With harmonic transition-state theory on RPBE//rev-vdW-DF2, we obtain for the surface reaction Ir(cyclo[C(CH2)CHCHCHCH])(cod)(ads) → Ir(cod)(ads) + cyclo[C(CH2)CHCHCHCH](ads) on Ir(100) (cod: 1,5-cyclooctadiene) (remark: an adsorbate's ring lies on the surface, and has nearly left its metal) a log10 k_fwd (s⁻¹) at 200 °C of 11.5, a log10 k_fwd (s⁻¹) at 300 °C of 11.9 and a log10 k_fwd (s⁻¹) at 400 °C of 12.3.

Calculations on the reaction CH2C* + O* → CHC* + OH* on the Rh(100) surface with harmonic transition-state theory on RPBE//rev-vdW-DF2 yield a log10 of the forward rate coefficient in s⁻¹ per surface site at 200 °C, for unit coverages of the reactants of 4.1, a log10 of the forward rate coefficient in s⁻¹ per surface site at 300 °C, for unit coverages of the reactants of 5.6, a log10 of the forward rate coefficient in s⁻¹ per surface site at 400 °C, for unit coverages of the reactants of 6.7 and a log10 of the site-normalized backward rate constant in s⁻¹ at unit coverages, 300 °C of 3.9.

With harmonic transition-state theory on rev-vdW-DF2, we obtain for the reaction Ru(Me-amd)2(CO)2* → Ru(CH3NC(CH3)NCH2)(Me-amd)(CO)2* + H* on Ru(10-15) precovered with 5.9 CH3 per nm² (1.69 nm² cell, Me-amd: N,N'-dimethylacetamidinate) (remark: this method missed its lab check on clean surfaces' barriers; the layer rearranges into a higher form than its reference, and a lower one may exist; the search may have missed a lower arrangement of the layer; may be too fast, as any rise to the separated fragments isn't counted) a log10 k_fwd (s⁻¹) at 200 °C of 3.3, a log10 k_fwd (s⁻¹) at 300 °C of 5.1, a log10 k_fwd (s⁻¹) at 400 °C of 6.4 and a common logarithm of the reaction probability per surface collision from the gas phase at 300 °C, layer blocking not included of -4.9.

With harmonic transition-state theory on rev-vdW-DF2, we obtain for the elementary step SiH4* → SiH3* + H* on I-covered Mo(110) with 6.2 preadsorbed I atoms per nm² (slab cell with a surface area of 1.12 nm²) (remark: this method missed its lab check on clean surfaces' barriers; the layer rearranges into a higher form than its reference, and a lower one may exist; it may split as it lands; the saddle is mainly another motion than the bond's breaking) a log10 k_fwd (s⁻¹) at 200 °C of 11.7, a log10 k_fwd (s⁻¹) at 300 °C of 12.2 and a log10 k_fwd (s⁻¹) at 400 °C of 12.5.

With harmonic transition-state theory on r²SCAN+rVV10//rev-vdW-DF2, we obtain for the decomposition of CH3CH2CH* into CH3CH2C* and H* over the Mo/Si-terminated (110) facet of MoSi2 in its tetragonal phase (remark: the same calculation in rev-vdW-DF2 missed its lab check on barriers) a log10 k_fwd (s⁻¹) at 200 °C of 11.9, a log10 k_fwd (s⁻¹) at 300 °C of 12.2, a log10 k_fwd (s⁻¹) at 400 °C of 12.4 and a log10 of the site-normalized backward rate constant in s⁻¹ at unit coverages, 300 °C of 7.2.

Calculations on the surface reaction CH3NCH2* → CH3NCH* + H* over θ-CuAl2(101) (Al/Cu termination) with harmonic transition-state theory on rev-vdW-DF2 (remark: this method missed its lab check on barriers) yield a log10 k_fwd (s⁻¹) at 200 °C of 4.1, a log10 k_fwd (s⁻¹) at 300 °C of 5.9, a log10 k_fwd (s⁻¹) at 400 °C of 7.1, a log10 of the site-normalized backward rate constant in s⁻¹ at unit coverages, 300 °C of 6.8 and a log10 of the reactive sticking probability at 300 °C of 0.0.

With harmonic transition-state theory on rev-vdW-DF2, we obtain for the surface dissociation step SiFCH3* + * → SiCH3* + F* on Co/Si-terminated CoSi2(110) (remark: this method missed its lab check on barriers) a log10 k_fwd (s⁻¹) at 200 °C of 6.1, a log10 k_fwd (s⁻¹) at 300 °C of 7.3, a log10 k_fwd (s⁻¹) at 400 °C of 8.0 and a log10 of the site-normalized backward rate constant in s⁻¹ at unit coverages, 300 °C of 5.1.

Calculations on the reaction AlH(Cp)* → AlH* + (Cp)* on Al/Ir-terminated IrAl(110) with harmonic transition-state theory on rev-vdW-DF2 (remark: this method missed its lab check on barriers; an adsorbate's ring lies on the surface, and has nearly left its metal; only an estimate, as no saddle converged) yield a log10 k_fwd (s⁻¹) at 200 °C of 5.6, a log10 k_fwd (s⁻¹) at 300 °C of 7.0 and a log10 k_fwd (s⁻¹) at 400 °C of 8.0.